Calculations on Sr2VN3 [C2/c] with r2SCAN+rVV10 yield a magnetic moment per atom of 0.00 μB per atom. With r2SCAN, we obtain for RuCe₂N₄ [I4/mmm] a magnetic moment per atom of 0.00 μB per atom. Calculations on TiCsOF₃ [P6̄2m] with r2SCAN+rVV10 yield a magnetic moment per atom of 0.00 μB per atom. With r2SCAN, we obtain for Mg3Hg [P63/mmc] a magnetic moment per atom of 0.00 μB per atom. With r2SCAN, we obtain for PdMgLu [P6̄2m] a magnetic moment per atom of 0.00 μB per atom. Calculations on SnICl [Pca2₁] with rev-vdW-DF2 yield a magnetic moment per atom of 0.00 μB per atom. With r2SCAN+rVV10, we obtain for AlReSi [Cm] a magnetic moment per atom of 0.00 μB per atom. Calculations on P2O3S2 [R3] with r2SCAN yield a magnetic moment per atom of 0.00 μB per atom. With r2SCAN, we obtain for Ag₃Na₂Sb₅Te₁₀ [C2/m] a magnetic moment per atom of 0.00 μB per atom. With r2SCAN, we obtain for Hg₃BO₃ [R3̄c] a magnetic moment per atom of 0.00 μB per atom. With HSE06, we obtain for orthorhombic sodium fluoborate a magnetic moment per atom of 0.00 μB per atom. Calculations on rubidium metaperiodate [I4₁/a] with r2SCAN yield a magnetic moment per atom of 0.00 μB per atom. With r2SCAN, we obtain for AlCuSi₂As₄ [I4̄2m] a magnetic moment per atom of 0.00 μB per atom. Calculations on zirconium nitride fluoride [P2₁/c] with HSE06 yield a magnetic moment per atom of 0.00 μB per atom. With r2SCAN+rVV10, we obtain for SnCdNa₂O₄ [Pmn2₁] a magnetic moment per atom of 0.00 μB per atom. Calculations on InZnPS [Pca2₁] with HSE06 yield a magnetic moment per atom of 0.00 μB per atom. With r2SCAN+rVV10, we obtain for Sr3As12P2 [P21/c] a magnetic moment per atom of 0.00 μB per atom. With HSE06, we obtain for CuTaBa₃As₄ [Pnma] a magnetic moment per atom of 0.00 μB per atom. With r2SCAN, we obtain for RuScLu₂C₄ [Immm] a magnetic moment per atom of 0.00 μB per atom. Calculations on Cu₂MgSc [Fm3̄m] with PBEsol yield a magnetic moment per atom of 0.00 μB per atom. Calculations on CaZnPCl [P63mc] with r2SCAN+rVV10 yield a magnetic moment per atom of 0.00 μB per atom. Calculations on BiZnHoO [P4/nmm] with r2SCAN (remark: 4f moments left out) yield a magnetic moment per atom of 0.00 μB per atom. Calculations on antifluorite dipotassium sulfide with r2SCAN+rVV10 yield a magnetic moment per atom of 0.00 μB per atom. With r2SCAN, we obtain for Cu2ZnIn [Pnma] a magnetic moment per atom of 0.00 μB per atom. With r2SCAN, we obtain for Cd₃Sr [Cmcm] a magnetic moment per atom of 0.00 μB per atom. With r2SCAN+rVV10, we obtain for delafossite AgLuO₂ a magnetic moment per atom of 0.00 μB per atom. With PBEsol, we obtain for BaSmO₄B [P6̄m2] (remark: 4f moments left out) a magnetic moment per atom of 0.00 μB per atom. With r2SCAN, we obtain for ZnPt₂ [I4/mmm] a magnetic moment per atom of 0.00 μB per atom. Calculations on Mg₂Yb [Fd3̄m] with r2SCAN yield a magnetic moment per atom of 0.00 μB per atom. Calculations on WTlKO₄ [C2/m] with r2SCAN+rVV10 yield a magnetic moment per atom of 0.00 μB per atom. Calculations on AlLiC [F4̄3m] with r2SCAN yield a magnetic moment per atom of 0.00 μB per atom. Calculations on Li2SrNi2N2 [Cmmm] with r2SCAN+rVV10 yield a magnetic moment per atom of 0.00 μB per atom.